Simulation summary

According to r2SCAN, dihafnium nitride in No. 166 has a V$_{zz}$ at the Hf nucleus of -3.00 ×10²¹ V/m², an asymmetry parameter of the electric field gradient at Hf of 0.00, a magnitude of e²qQ/h at the Hf site of 244 MHz, a frequency of the uppermost Hf NQR line of 52.3 MHz, a V$_{zz}$ at the N nucleus of 0.17 ×10²¹ V/m² and an asymmetry parameter of the electric field gradient at N of 0.00. According to r2SCAN, KH$_{3}$PO$_{3}$F in No. 14 has a V$_{zz}$ at the K nucleus of 0.53 ×10²¹ V/m², an asymmetry parameter of the electric field gradient at K of 0.65, a magnitude of e²qQ/h at the K site of 0.773 MHz, a frequency of the uppermost K NQR line of 0.413 MHz, a V$_{zz}$ at the P nucleus of 3.96 ×10²¹ V/m² and an asymmetry parameter of the electric field gradient at P of 0.45. At the r2SCAN level, Nb2FeIn in P4/mmm shows a V$_{zz}$ at the In nucleus of -9.20 ×10²¹ V/m², an asymmetry parameter of the electric field gradient at In of 0.23, a magnitude of e²qQ/h at the In site of 172 MHz and a frequency of the uppermost In NQR line of 28.5 MHz. At the r2SCAN level, TaNb$_{4}$Se$_{2}$S$_{2}$ in No. 12 shows a V$_{zz}$ at the S nucleus of 2.06 ×10²¹ V/m², an asymmetry parameter of the electric field gradient at S of 0.32, a magnitude of e²qQ/h at the S site of 3.45 MHz and a frequency of the uppermost S NQR line of 1.76 MHz. According to r2SCAN+rVV10, KPb2LaBr8 in P2/m has a V$_{zz}$ at the K nucleus of 0.45 ×10²¹ V/m², an asymmetry parameter of the electric field gradient at K of 0.50, a magnitude of e²qQ/h at the K site of 0.662 MHz, a frequency of the uppermost K NQR line of 0.344 MHz, a V$_{zz}$ at the Pb nucleus of -7.39 ×10²¹ V/m² and an asymmetry parameter of the electric field gradient at Pb of 0.48. According to r2SCAN+U, CuTi2O5 in C2/c has a V$_{zz}$ at the Cu nucleus of -20.5 ×10²¹ V/m², an asymmetry parameter of the electric field gradient at Cu of 0.50, a magnitude of e²qQ/h at the Cu site of 109 MHz, a frequency of the uppermost Cu NQR line of 56.9 MHz, a V$_{zz}$ at the Ti nucleus of 2.31 ×10²¹ V/m² and an asymmetry parameter of the electric field gradient at Ti of 0.14. According to r2SCAN, the Sc-Mg-Ni compound ScMgNi in No. 107 has a V$_{zz}$ at the Sc nucleus of 1.47 ×10²¹ V/m², an asymmetry parameter of the electric field gradient at Sc of 0.00, a magnitude of e²qQ/h at the Sc site of 7.82 MHz, a frequency of the uppermost Sc NQR line of 1.68 MHz, a V$_{zz}$ at the Mg nucleus of -0.12 ×10²¹ V/m² and an asymmetry parameter of the electric field gradient at Mg of 0.00. At the r2SCAN level, gadolinium uranium nitride (Gd$_{2}$UN$_{4}$) in No. 55 shows a V$_{zz}$ at the Gd nucleus of -11.7 ×10²¹ V/m², an asymmetry parameter of the electric field gradient at Gd of 0.05, a magnitude of e²qQ/h at the Gd site of 359 MHz and a frequency of the uppermost Gd NQR line of 179 MHz. At the r2SCAN level, the Yb-Pd-Al compound YbPd$_{2}$Al$_{3}$ in No. 191 shows a V$_{zz}$ at the Pd nucleus of 4.66 ×10²¹ V/m², an asymmetry parameter of the electric field gradient at Pd of 0.70, a magnitude of e²qQ/h at the Pd site of 74.3 MHz and a frequency of the uppermost Pd NQR line of 20.7 MHz. At the r2SCAN level, PbTmCuSe3 in Pnma shows a V$_{zz}$ at the Pb nucleus of -6.12 ×10²¹ V/m², an asymmetry parameter of the electric field gradient at Pb of 0.18, a V$_{zz}$ at the Cu nucleus of -1.39 ×10²¹ V/m², an asymmetry parameter of the electric field gradient at Cu of 0.40, a magnitude of e²qQ/h at the Cu site of 7.37 MHz and a frequency of the uppermost Cu NQR line of 3.78 MHz. At the r2SCAN+rVV10 level, PaS$_{2}$Cl in No. 63 shows a V$_{zz}$ at the S nucleus of -1.44 ×10²¹ V/m², an asymmetry parameter of the electric field gradient at S of 0.85, a magnitude of e²qQ/h at the S site of 2.42 MHz, a frequency of the uppermost S NQR line of 1.35 MHz, a V$_{zz}$ at the Cl nucleus of -9.39 ×10²¹ V/m² and an asymmetry parameter of the electric field gradient at Cl of 0.00. At the r2SCAN level, the Zr-Co-Al compound Zr$_{2}$CoAl$_{3}$ in No. 166 shows a V$_{zz}$ at the Zr nucleus of -0.53 ×10²¹ V/m², an asymmetry parameter of the electric field gradient at Zr of 0.41, a magnitude of e²qQ/h at the Zr site of 2.24 MHz, a frequency of the uppermost Zr NQR line of 0.653 MHz, a V$_{zz}$ at the Co nucleus of 2.31 ×10²¹ V/m² and an asymmetry parameter of the electric field gradient at Co of 0.18. At the r2SCAN+rVV10 level, FrRbCu2Te2 in Cm shows a V$_{zz}$ at the Fr nucleus of 7.90 ×10²¹ V/m², an asymmetry parameter of the electric field gradient at Fr of 0.09, a V$_{zz}$ at the Rb nucleus of 1.23 ×10²¹ V/m², an asymmetry parameter of the electric field gradient at Rb of 0.52, a magnitude of e²qQ/h at the Rb site of 3.95 MHz and a frequency of the uppermost Rb NQR line of 2.06 MHz. According to r2SCAN+rVV10, C15H13N5O in P-1 has a V$_{zz}$ at the O nucleus of -15.3 ×10²¹ V/m², an asymmetry parameter of the electric field gradient at O of 0.07, a magnitude of e²qQ/h at the O site of 9.48 MHz and a frequency of the uppermost O NQR line of 2.84 MHz. At the r2SCAN level, the La-Cu-In-Al compound La$_{2}$Cu$_{4}$InAl$_{3}$ in No. 115 shows a V$_{zz}$ at the La nucleus of 5.82 ×10²¹ V/m², an asymmetry parameter of the electric field gradient at La of 0.13, a magnitude of e²qQ/h at the La site of 29.0 MHz, a frequency of the uppermost La NQR line of 6.20 MHz, a V$_{zz}$ at the In nucleus of -5.08 ×10²¹ V/m² and an asymmetry parameter of the electric field gradient at In of 0.00. At the r2SCAN level, cubic Laves phase UMn$_{2}$ shows a V$_{zz}$ at the U nucleus of 0.00 ×10²¹ V/m², a V$_{zz}$ at the Mn nucleus of -5.04 ×10²¹ V/m², an asymmetry parameter of the electric field gradient at Mn of 0.00, a magnitude of e²qQ/h at the Mn site of 40.2 MHz and a frequency of the uppermost Mn NQR line of 12.1 MHz. At the r2SCAN+rVV10 level, potassium barium iodide (K$_{5}$BaI$_{6}$) in No. 12 shows a V$_{zz}$ at the Ba nucleus of -0.21 ×10²¹ V/m², an asymmetry parameter of the electric field gradient at Ba of 0.32, a magnitude of e²qQ/h at the Ba site of 1.22 MHz and a frequency of the uppermost Ba NQR line of 0.622 MHz. According to r2SCAN, La12MgAl3 in P4/mmm has a V$_{zz}$ at the Mg nucleus of 0.08 ×10²¹ V/m², an asymmetry parameter of the electric field gradient at Mg of 0.00, a magnitude of e²qQ/h at the Mg site of 0.372 MHz and a frequency of the uppermost Mg NQR line of 0.112 MHz. At the r2SCAN+rVV10 level, RbRuBrCl$_{6}$ in No. 1 shows a V$_{zz}$ at the Rb nucleus of -1.46 ×10²¹ V/m², an asymmetry parameter of the electric field gradient at Rb of 0.90, a magnitude of e²qQ/h at the Rb site of 4.71 MHz, a frequency of the uppermost Rb NQR line of 2.65 MHz, a V$_{zz}$ at the Ru nucleus of 13.4 ×10²¹ V/m² and an asymmetry parameter of the electric field gradient at Ru of 0.11. According to r2SCAN, Ti2MnIr2AgAl2 in P-4m2 has a V$_{zz}$ at the Ti nucleus of -1.01 ×10²¹ V/m², an asymmetry parameter of the electric field gradient at Ti of 0.84, a magnitude of e²qQ/h at the Ti site of 6.04 MHz, a frequency of the uppermost Ti NQR line of 1.20 MHz, a V$_{zz}$ at the Mn nucleus of -0.93 ×10²¹ V/m² and an asymmetry parameter of the electric field gradient at Mn of 0.00. At the r2SCAN level, the V-Al-Sn compound V$_{4}$AlSn in No. 65 shows a V$_{zz}$ at the Al nucleus of -2.75 ×10²¹ V/m², an asymmetry parameter of the electric field gradient at Al of 0.25, a magnitude of e²qQ/h at the Al site of 9.73 MHz, a frequency of the uppermost Al NQR line of 2.89 MHz, a V$_{zz}$ at the Sn nucleus of -10.1 ×10²¹ V/m² and an asymmetry parameter of the electric field gradient at Sn of 0.26. At the r2SCAN+U+rVV10 level, Mn$_{2}$(TeO$_{3}$)Br$_{2}$ in No. 11 shows a V$_{zz}$ at the Te nucleus of -43.4 ×10²¹ V/m² and an asymmetry parameter of the electric field gradient at Te of 0.10. According to r2SCAN, yttrium tin sulfide (Y$_{2}$SnS) in No. 160 has a V$_{zz}$ at the Sn nucleus of -30.5 ×10²¹ V/m², an asymmetry parameter of the electric field gradient at Sn of 0.00, a V$_{zz}$ at the S nucleus of -0.17 ×10²¹ V/m², an asymmetry parameter of the electric field gradient at S of 0.00, a magnitude of e²qQ/h at the S site of 0.292 MHz and a frequency of the uppermost S NQR line of 0.146 MHz. According to r2SCAN+rVV10, BaH2S8 in P-1 has a V$_{zz}$ at the Ba nucleus of 11.4 ×10²¹ V/m², an asymmetry parameter of the electric field gradient at Ba of 0.56, a magnitude of e²qQ/h at the Ba site of 65.1 MHz, a frequency of the uppermost Ba NQR line of 34.2 MHz, a V$_{zz}$ at the H nucleus of 2.00 ×10²¹ V/m² and an asymmetry parameter of the electric field gradient at H of 0.14.